DFT results

r2SCAN predicts that a Zn atom (bonded to 4 O; 3.07 Å from the defect) at interstitial H (charge -1; as a hydroxyl; nearest metals Ga at 2.4 Å, In at 2.6 Å, Ga at 2.7 Å, Ga at 2.9 Å and Zn at 3.1 Å) in non-crystalline InGaZnO4 formed by cooling at 3 kelvin per picosecond (remark: such values missed their lab check; a learned potential made the glass; metals trap two of the electrons, and in HSE06 such forms are almost never as stable as charge +1) has a ⁶⁷Zn NMR quadrupolar coupling parameter C_Q of 16.1 MHz and an electric field gradient asymmetry parameter of 0.67.